r2SCAN meta-GGA gives an O atom (bonded to 2 In and 1 Zn; 3.93 Å from the defect) at interstitial H (charge -1; as a hydroxyl; nearest metals Zn at 2.5 Å, Zn at 2.5 Å, Ga at 2.7 Å, In at 2.9 Å and Ga at 3.0 Å) in InGaZnO₄ in the amorphous phase (remark: not checked against measurements; a learned potential made the glass; it may ionize in a larger cell; metals trap two of the electrons, and in HSE06 such forms are almost never as stable as charge +1; without the cell's charged background, about 0.2 eV higher per unit of positive charge; with the core hole its sign may differ) an initial-state contribution to the O 1s binding energy shift from the average over O atoms in the defect-free film of -0.56 eV and an O 1s binding energy shift in the initial-state approximation, relative to the same atom without the defect of 0.08 eV.
r2SCAN meta-GGA predicts that an O atom (bonded to 1 In and 3 Zn; 3.41 Å from the defect) at an O vacancy holding two H (charge +2; as one H on metal and a hydroxyl; the missing O was bonded to 1 In, 1 Ga and 2 Zn; nearest metals In at 2.0 Å, Zn at 2.2 Å, Zn at 2.4 Å, Ga at 2.6 Å and Zn at 3.5 Å) in amorphous indium gallium zinc oxide with an atomic ratio of In:Ga:Zn = 1:1:2 (remark: not checked against measurements; a learned potential made the glass; includes a lasting rearrangement of the glass; without the cell's charged background, about 0.2 eV higher per unit of positive charge; with the core hole its sign may differ) has an initial-state contribution to the O 1s binding energy shift from the average over O atoms in the defect-free film of 0.17 eV and an O 1s binding energy shift in the initial-state approximation, relative to the same atom without the defect of 0.02 eV.
r2SCAN meta-GGA predicts that an O atom (bonded to 3 Ga; 3.14 Å from the defect) at an O vacancy holding one H (charge -1; as H on metal; the missing O was bonded to 3 Ga; nearest metals Ga at 1.7 Å, Ga at 1.9 Å, Ga at 2.3 Å, Ga at 3.4 Å and Ga at 3.6 Å) in Ga₂O₃ in the amorphous phase (remark: not checked against measurements; a learned potential made the glass; metals trap two of the electrons, and in HSE06 such forms are almost never as stable as charge +1; without the cell's charged background, about 0.2 eV higher per unit of positive charge; with the core hole its sign may differ) has an initial-state contribution to the O 1s binding energy shift from the average over O atoms in the defect-free film of 0.40 eV and an O 1s binding energy shift in the initial-state approximation, relative to the same atom without the defect of -0.20 eV.
r2SCAN meta-GGA gives an O atom (bonded to 1 In, 1 Ga and 1 Zn; 3.93 Å from the defect) at interstitial H (charge +1; as a hydroxyl; nearest metals Ga at 2.4 Å, Zn at 2.5 Å, Zn at 2.8 Å, Zn at 2.9 Å and Zn at 2.9 Å) in amorphous In-Ga-Zn oxide (In:Ga:Zn = 1:3:2) (remark: not checked against measurements; a learned potential made the glass; without the cell's charged background, about 0.2 eV higher per unit of positive charge; with the core hole its sign may differ) an initial-state contribution to the O 1s binding energy shift from the average over O atoms in the defect-free film of -0.20 eV and an O 1s binding energy shift in the initial-state approximation, relative to the same atom without the defect of 0.02 eV.
r2SCAN meta-GGA gives an O atom (bonded to 4 In; 2.97 Å from the defect) at an O vacancy holding one H (charge -1; as H on metal; the missing O was bonded to 2 In and 1 Ga; nearest metals Ga at 2.0 Å, In at 2.7 Å, In at 3.0 Å, In at 3.1 Å and In at 3.4 Å) in amorphous In-Ga-Zn oxide (In:Ga:Zn = 10:1:1) (remark: not checked against measurements; a learned potential made the glass; it may ionize in a larger cell; metals trap two of the electrons, and in HSE06 such forms are almost never as stable as charge +1; includes a lasting rearrangement of the glass; without the cell's charged background, about 0.2 eV higher per unit of positive charge; with the core hole its sign may differ) an initial-state contribution to the O 1s binding energy shift from the average over O atoms in the defect-free film of 0.38 eV and an O 1s binding energy shift in the initial-state approximation, relative to the same atom without the defect of 0.35 eV.
r2SCAN meta-GGA gives an O atom (bonded to 1 In and 3 Zn; 3.01 Å from the defect) at an O vacancy holding one H (charge +1; as H on metal; the missing O was bonded to 3 In; nearest metals In at 2.0 Å, In at 2.3 Å, In at 2.5 Å, Zn at 3.6 Å and In at 3.7 Å) in amorphous indium gallium zinc oxide with an atomic ratio of In:Ga:Zn = 3:1:2 (remark: not checked against measurements; a learned potential made the glass; without the cell's charged background, about 0.2 eV higher per unit of positive charge; with the core hole its sign may differ) an initial-state contribution to the O 1s binding energy shift from the average over O atoms in the defect-free film of 0.15 eV and an O 1s binding energy shift in the initial-state approximation, relative to the same atom without the defect of -0.20 eV.
r2SCAN meta-GGA gives an O atom (bonded to 2 In and 2 Zn; 2.94 Å from the defect) at interstitial H (charge -1; as a hydroxyl; nearest metals In at 2.4 Å, In at 2.5 Å, Ga at 2.9 Å, Ga at 2.9 Å and In at 3.1 Å) in amorphous indium gallium zinc oxide with an atomic ratio of In:Ga:Zn = 4:2:3 (remark: not checked against measurements; a learned potential made the glass; it may ionize in a larger cell; metals trap two of the electrons, and in HSE06 such forms are almost never as stable as charge +1; includes a lasting rearrangement of the glass; without the cell's charged background, about 0.2 eV higher per unit of positive charge; with the core hole its sign may differ) an initial-state contribution to the O 1s binding energy shift from the average over O atoms in the defect-free film of 0.05 eV and an O 1s binding energy shift in the initial-state approximation, relative to the same atom without the defect of -0.02 eV.
r2SCAN meta-GGA gives an O atom (bonded to 3 In and 2 Zn; to 3 In and 1 Zn without the defect; 2.37 Å from the defect) at an O vacancy (charge 0; the missing O was bonded to 2 In and 2 Zn; nearest metals Zn at 2.1 Å, In at 2.3 Å, Zn at 2.3 Å, In at 2.5 Å and Zn at 2.9 Å) in amorphous indium gallium zinc oxide with an atomic ratio of In:Ga:Zn = 5:1:6 (remark: not checked against measurements; a learned potential made the glass; it may ionize in a larger cell; with the core hole its sign may differ) an initial-state contribution to the O 1s binding energy shift from the average over O atoms in the defect-free film of 0.04 eV and an O 1s binding energy shift in the initial-state approximation, relative to the same atom without the defect of 0.52 eV.
r2SCAN meta-GGA predicts that an O atom (bonded to 1 In and 2 Ga; 3.04 Å from the defect) at interstitial H (charge -1; as a hydroxyl; nearest metals Ga at 2.4 Å, Zn at 2.6 Å, In at 2.8 Å, In at 2.9 Å and Ga at 3.2 Å) in amorphous indium gallium zinc oxide with an atomic ratio of In:Ga:Zn = 1:4:1 (remark: not checked against measurements; a learned potential made the glass; metals trap two of the electrons, and in HSE06 such forms are almost never as stable as charge +1; without the cell's charged background, about 0.2 eV higher per unit of positive charge; with the core hole its sign may differ) has an initial-state contribution to the O 1s binding energy shift from the average over O atoms in the defect-free film of 0.00 eV and an O 1s binding energy shift in the initial-state approximation, relative to the same atom without the defect of -0.26 eV.